| compound | system | method | remark | result |
|---|---|---|---|---|
| the gas-phase insertion SiCl4 + GeH2 → GeH2ClSiCl3 | - | PW6B95-D3(BJ)//ωB97X-D3(BJ) | the same calculation in ωB97M-V missed its lab check on activation energies | enthalpy of the singlet transition state relative to the separated reactants at 298 K 0.1 kJ/mol |
| gas-phase abstraction Sc(Me-amd)3 + CH3 → Sc(CH3NC(CH2)NCH3)(Me-amd)2 + CH4 | Me-amd: N,N'-dimethylacetamidinate | ωB97M-V//ωB97X-D3(BJ) | this method missed its lab check on activation energies | enthalpy of the doublet transition state relative to the separated reactants at 298 K 36.9 kJ/mol |
| the gas-phase abstraction Ti(CH3)Cl3 + O → Ti(CH2)Cl3 + OH | - | PW6B95-D3(BJ)//ωB97X-D3(BJ) | the same calculation in ωB97M-V missed its lab check on activation energies; a lower saddle may exist | 298 K activation enthalpy for the triplet channel measured from the separated-reactant asymptote 14.1 kJ/mol |
| gas-phase reaction BBr(OH)₂ + H₂O → B(OH)₃ + HBr | - | PW6B95-D3(BJ)//ωB97X-D3(BJ) | the same calculation in ωB97M-V missed its lab check on activation energies | enthalpy of the singlet transition state relative to the separated reactants at 298 K 30.7 kJ/mol |
| gas-phase silylation Mo(CH2CHCH2)Cp(CO)2 + Si2Cl6 → Mo(SiCl3)Cp(CO)2 + SiCl3CH2CHCH2 | - | PW6B95-D3(BJ)//ωB97X-D3(BJ) | not checked against measurements | enthalpy of the singlet transition state relative to the separated reactants at 298 K 165.5 kJ/mol |
| reaction Zr(N(CH₃)₂)4(g) + Si₂H₆(g) → Zr(N(CH₃)₂)3(SiH₃)(g) + SiH₃N(CH₃)₂(g) | - | ωB97M-V//ωB97X-D3(BJ) | not checked against measurements | enthalpy of the singlet transition state relative to the separated reactants at 298 K 38.6 kJ/mol |
| gas-phase ligand exchange Ti(N(CH3)2)2Cl2 + SiH3N(CH3)2 → Ti(N(CH3)2)3Cl + SiH3Cl | - | r2SCAN-D4//ωB97X-D3(BJ) | not checked against measurements | enthalpy of the singlet transition state relative to the separated reactants at 298 K 55.8 kJ/mol |
| the gas-phase protolysis WBr5 + CH3CH2OH → W(CH3CH2O)Br4 + HBr | - | PW6B95-D3(BJ)//ωB97X-D3(BJ) | the same calculation in ωB97M-V missed its lab check on activation energies; strong spin-orbit coupling is left out | enthalpy of the doublet transition state relative to the separated reactants at 298 K -5.9 kJ/mol |
| gas-phase reaction SiH₃N(CH₃)₂ + CH₃CH(CH₃)OH → SiH₃OCH(CH₃)₂ + HN(CH₃)₂ | - | CCSD(T)//ωB97X-D3(BJ) | the same calculation in ωB97M-V missed its lab check on activation energies | enthalpy of the singlet transition state relative to the separated reactants at 298 K 53.2 kJ/mol |
| gas-phase oxidative-addition pathway from IrCl(CO)₃ + CH₃CH₂I to Ir(C₂H₅)ClI(CO)₃ | - | r2SCAN-D4//ωB97X-D3(BJ) | the same calculation in ωB97M-V missed its lab check on activation energies; backside and radical paths weren't searched | enthalpy of the singlet transition state relative to the separated reactants at 298 K 121.3 kJ/mol |
| vapor-phase ligand metathesis of SiH₂I₂ with Al(CH₃)₂Cl giving SiHClI₂ and AlH(CH₃)₂ | - | ωB97M-V//ωB97X-D3(BJ) | not checked against measurements; the saddle lies below the separated products | enthalpy of the singlet transition state relative to the separated reactants at 298 K 76.9 kJ/mol |
| Ga(C₂H₅)₃ + CF₃ → Ga(CH₃CH)(C₂H₅)₂ + CHF₃ (abstraction, gas phase) | - | ωB97M-V//ωB97X-D3(BJ) | this method missed its lab check on activation energies | enthalpy of the doublet transition state relative to the separated reactants at 298 K 15.8 kJ/mol |
| gas-phase oxidative-addition pathway from Ru(CH₂CHCH₂)₂ + CH₃OH to RuH(CH₂CHCH₂)₂(CH₃O) | - | r2SCAN-D4//ωB97X-D3(BJ) | the same calculation in ωB97M-V missed its lab check on activation energies | enthalpy of the singlet transition state relative to the separated reactants at 298 K -0.5 kJ/mol |
| gas-phase reaction HfCpCl3 + Si(OCH3)(OSiH3)3 → Hf(CH3O)Cl3 + Si(OSiH3)3(cyclo[CHCHCHCHCH]) | second reactant: a molecular model of a methoxy group; surface modeled: silica | r2SCAN-D4//ωB97X-D3(BJ) | not checked against measurements; another of the model's groups binds in the highest saddle, which may lie too low | enthalpy of the singlet transition state relative to the separated reactants at 298 K 113.8 kJ/mol |
| homogeneous gas reaction OsO₄ + GeH₄ → OsO₂(GeH₃O)(OH) (addition route) | - | CCSD(T)//ωB97X-D3(BJ) | not checked against measurements; its basis overbinds saddles with such heavy atoms, so the barrier is probably too low | enthalpy of the singlet transition state relative to the separated reactants at 298 K 63.4 kJ/mol |
| the gas-phase protolysis V(N(CH3)2)4 + CH3OH → V(N(CH3)2)3(CH3O) + HN(CH3)2 | - | r2SCAN-D4//ωB97X-D3(BJ) | the same calculation in ωB97M-V missed its lab check on activation energies | enthalpy of the doublet transition state relative to the separated reactants at 298 K 1.5 kJ/mol |
| vapor-phase ligand metathesis of SiH₂I₂ with BCl₃ giving SiHClI₂ and BHCl₂ | - | PW6B95-D3(BJ)//ωB97X-D3(BJ) | not checked against measurements | enthalpy of the singlet transition state relative to the separated reactants at 298 K 82.2 kJ/mol |
| gas-phase reaction Ni(dmap)2 + OH → Ni(CH₃N(CH₂)CH₂CH(CH₃)O)(dmap) + H₂O | dmap: 1-dimethylamino-2-propoxide | PW6B95-D3(BJ)//ωB97X-D3(BJ) (ωB97X-V for some structures) | the same calculation in ωB97M-V missed its lab check on activation energies | enthalpy of the doublet transition state relative to the separated reactants at 298 K -58.1 kJ/mol |
| gas-phase reaction TaCl₅ + PH₃ → Ta(PH₂)Cl₄ + HCl | - | CCSD(T)//ωB97X-D3(BJ) | the same calculation in ωB97M-V missed its lab check on activation energies; its basis overbinds saddles with such heavy atoms, so the barrier is probably too low | enthalpy of the singlet transition state relative to the separated reactants at 298 K 90.2 kJ/mol |
| gas-phase protolysis SiH(N(CH3)2)3 + HCl → SiHCl(N(CH3)2)2 + HN(CH3)2 | - | r2SCAN-D4//ωB97X-D3(BJ) | the same calculation in ωB97M-V missed its lab check on activation energies | enthalpy of the singlet transition state relative to the separated reactants at 298 K -1.8 kJ/mol |
| gas-phase reaction Ti(NH₂)Cl₃ + NH₃ → Ti(NH₂)₂Cl₂ + HCl | - | r2SCAN-D4//ωB97X-D3(BJ) | the same calculation in ωB97M-V missed its lab check on activation energies; the saddle lies below the separated products | enthalpy of the singlet transition state relative to the separated reactants at 298 K 47.7 kJ/mol |
| vapor-phase protolysis Ir(cod)Cp + CH₃OH -> Ir(CH₃O)(cod) + CpH | cod: 1,5-cyclooctadiene | PBE0-D3(BJ)//ωB97X-D3(BJ) | the same calculation in ωB97M-V missed its lab check on activation energies; the saddle lies below the separated products | enthalpy of the singlet transition state relative to the separated reactants at 298 K 101.0 kJ/mol |
| the gas-phase abstraction Mo((CH3)3CN)2(N(CH3)2)2 + H → Mo((CH3)3CN)2(CH3NCH2)(N(CH3)2) + H2 | - | r2SCAN-D4//ωB97X-D3(BJ) | the same calculation in ωB97M-V missed its lab check on activation energies | enthalpy of the doublet transition state relative to the separated reactants at 298 K -21.0 kJ/mol |
| gas-phase oxidative addition Rh(MeC(NMe)2)(CO)₂ + SiH₂Cl₂ → Rh(MeC(NMe)2)(SiH₂Cl)Cl(CO)₂ | Me-amd: N,N'-dimethylacetamidinate | r2SCAN-D4//ωB97X-D3(BJ) | the same calculation in ωB97M-V missed its lab check on activation energies; a lower saddle may exist | enthalpy of the singlet transition state relative to the separated reactants at 298 K 63.2 kJ/mol |